DFT results

Rh3Pb2S2 (R-3m) by r2SCAN+rVV10 → net magnetization 0.00 Bohr magnetons per atom
CaPb6Sn2 (Immm) by r²SCAN → net magnetization 0.00 Bohr magnetons per atom
Ca2YW2O8(AsO4) (I41/a) by r2SCAN+rVV10 → net magnetization 0.00 Bohr magnetons per atom
RaAl4O7 (Pnma) by r²SCAN → net magnetization 0.00 Bohr magnetons per atom
Ta4N5 (I4/m) by r²SCAN → net magnetization 0.00 Bohr magnetons per atom
thallium gallium telluride (TlGaTe2) (I4/mcm) by r2SCAN+rVV10 → net magnetization 0.00 Bohr magnetons per atom
CdSbSe2Cl (Pnma) by r2SCAN+rVV10 → net magnetization 0.00 Bohr magnetons per atom
NaInP2Se6 (Fdd2) by r²SCAN → net magnetization 0.00 Bohr magnetons per atom